DFT results

We ran r2SCAN, contact part on cubic FePt8Ga7Sn8 (F-43m) (element: Fe) and found that its Fe contact hyperfine field Bc is 3.3 T. When stannite-type Cu2FeGeSe4 (element: Fe) is calculated with r2SCAN, contact part, the Fe contact hyperfine field Bc is 11.3 T.